Crystal	Symmetry	System	Functional	Remark	Highest Γ-point phonon frequency [cm^-1]
InAl3N2Sb2	R3m	-	PBEsol	without LO-TO splitting	694
GaAl2BP4	R3m, #160	lattice fixed to that of GaAl2BAs4	r²SCAN	without LO-TO splitting	662
CeAg2Cd	Fm-3m	on the lattice of CeAg2In	PBEsol	without LO-TO splitting	138
ordered W0.5Mo0.5Pt	P4/mmm, #123	-	r²SCAN	without LO-TO splitting	220
Mn2FeSi	F-43m, #216	-	PET-OMat-S (machine-learned potential)	not the ground state; without LO-TO splitting	347
Mg3S2Se	Immm, #71	-	r²SCAN	without LO-TO splitting	283
Ag2ZnSiS4	Pc	+1.5% biaxial strain in the (010) plane	PBEsol	without LO-TO splitting	500
HfTiAu2	P4mm	-	PBEsol	without LO-TO splitting	254
TiMoGe2Si2	Amm2	+1% uniaxial strain along [001]	PBEsol	without LO-TO splitting	338
CuGaSi2O6	R32, #155	-	r²SCAN	without LO-TO splitting	868
WTiSiC3	P3m1	-	MACE-MPA-0 (machine-learned potential)	without LO-TO splitting	722
Cu4Hg2SiGeS8	Pm	+0.5% uniaxial strain along [100]	CHGNet 0.3.0 (machine-learned potential)	without LO-TO splitting	351
α-SnS	-	under biaxial strain of +3% in the (001) plane, other dimensions fixed	r²SCAN	without LO-TO splitting	298
beta-Ti3Au	-	-	MACE-MPA-0 (machine-learned potential)	without LO-TO splitting	293
LaHS2	P21/m, #11	-	PET-MAD-S 1.6 (machine-learned potential)	without LO-TO splitting	2673
AgInSn2	P4/mmm, #123	-	PET-MAD-S 1.6 (machine-learned potential)	without LO-TO splitting	109
Mn2Pt3	I4/mmm, #139	-	PBEsol	not the ground state; without LO-TO splitting	260
ordered Mg0.4Cd0.2Zn0.4O	R-3m, #166	-0.75% uniaxial deformation along [1-100]	PBEsol	without LO-TO splitting	603
BiInF4	C2/c, #15	lattice fixed to that of LuInF4	PET-MAD-S 1.6 (machine-learned potential)	without LO-TO splitting	478
EuPdGe3	I4mm, #107	-	r²SCAN	without LO-TO splitting	224
Ta2HfW3	Cmmm, #65	-	PBEsol	without LO-TO splitting	189
Mg4RhAu	P4/mmm, #123	-	SevenNet-l3i5 (machine-learned potential)	doubtful: it relaxed to a cell whose proportions differ from the given one's by over 8%; without LO-TO splitting	335
LiPdAu6	I4/mmm, #139	-	r²SCAN	without LO-TO splitting	333
RbLiWO4	I-4	-3.6% uniaxial strain along [001]	PET-OMAD-S (machine-learned potential)	without LO-TO splitting	938